PdTeO3 (space group P21/m), +0.5% biaxial strain in the (001) plane / DD-r2SCANH / computed direct band gap 2.735 eV
In2ZrF6 (space group P-3m1), -3.6% biaxial strain in the (0001) plane / r2SCANh / computed band gap E_g 3.84 eV